Calculated properties

We ran DFT-r2SCAN on hexagonal BaZrWO₆ (space group P6₃22, No. 182) and found that its E_f is -3.08 eV per atom.